Calculated properties

[transition-state theory on RPBE with r2SCAN+rVV10's prefactor] isolated Mo adatom on Cu(110) (remark: the same calculation in r2SCAN+rVV10 missed its lab check on barriers; the adatom is metastable, as it's lower once it enters or rearranges the surface; functionals disagree on its spin; only a scale, as the barrier is under 3 kT): hopping rate per path in the easiest direction at 400 °C = 1.1e+11 s⁻¹